{"formula": "cubic Pt6PbMgO8", "sg": "Pm-3, No. 200", "xc": "MACE-MPA-0 (machine-learned potential)", "compression modulus [GPa]": 184}
{"formula": "cubic ZnCsF3", "sg": "Pm-3m, No. 221", "xc": "LDA", "compression modulus [GPa]": 93}